| formula | space group | system | theory | remark | substitution energy [eV] |
|---|---|---|---|---|---|
| NaZrAl$_{4}$ | Pm | In-for-Al substitution (site 1 of 4), substituted fraction x = 1/16 | PET-OMat-S (machine-learned potential) | - | 0.11 |
| B2 ScAl | - | Ni-for-Sc substitution, substituted fraction x = 1/16 | PET-OMat-S (machine-learned potential) | - | 0.58 |
| Ge$_{6}$SiC | P3m1 | Ga-for-Si substitution, substituted fraction x = 1/4 | PET-OMat-S (machine-learned potential) | - | 0.33 |
| Mg2Zn3Te5 | R3m | P substituting for Te (site 4 of 5), 1 in 20 | DFT (PBEsol) | - | 1.64 |
| Pb$_{5}$SSe$_{4}$ | C2/m | Sb-for-Pb substitution (site 1 of 3), substituted fraction x = 1/15 | r2SCAN meta-GGA | - | 1.79 |
| InGaSeTe | R3m | As-for-Se substitution, biaxially strained by -2.4% in the ordered crystal's own (0001) plane, 1 out of 7 | DFT-LDA | doubtful: it includes the strain energy of another functional's geometry | 1.27 |
| Ca$_{2}$SrMgSi$_{2}$ | P2$_{1}$/c | La-for-Ca substitution (8-fold site), substituted fraction x = 1/8 | DFT (PBE) | - | -0.10 |
| GaAlAs$_{2}$ | P3m1 | Sn-for-Al substitution, -0.8% biaxial strain in the (0001) plane, 1/9 doping | r2SCAN meta-GGA | doubtful: it includes the strain energy of another functional's geometry | 2.19 |
| rhombohedral BiAlO3 | R3c | Hg substituting for Al, 1 in 8 | r2SCAN+rVV10 | doubtful: it includes the strain energy of another functional's geometry | 10.15 |
| AlB2-type niobium diboride | P6/mmm | Mo-for-Nb substitution, substituted fraction x = 1/8 | DFT (PBEsol) | - | 1.31 |
| InSc$_{2}$N$_{3}$ | Amm2 | Pb-for-In substitution (site 1 of 2), substituted fraction x = 1/4 | r2SCAN meta-GGA | doubtful: it includes the strain energy of another functional's geometry | 2.50 |
| Si$_{3}$C$_{2}$Ge | I$\bar{4}$m2 | B-for-C substitution, substituted fraction x = 1/10 | r2SCAN meta-GGA | - | -0.52 |
| SrCaTi$_{2}$O$_{6}$ | I$\bar{4}$2m | Bi-for-Ca substitution, substituted fraction x = 1/4 | r2SCAN meta-GGA | - | 5.93 |
| cubic silver(I) oxide | - | Cl-for-O substitution, substituted fraction x = 1/8 | SevenNet-0 (machine-learned potential) | - | 0.76 |
| TaIrO$_{4}$ | Pmn2$_{1}$ | vanadium-for-Ta substitution, substituted fraction x = 1/4 | vdW-DF-cx | - | 0.30 |
| Be$_{4}$ReGa | F$\bar{4}$3m | Ge-for-Ga substitution, substituted fraction x = 1/8 | DFT (PBEsol) | - | 0.03 |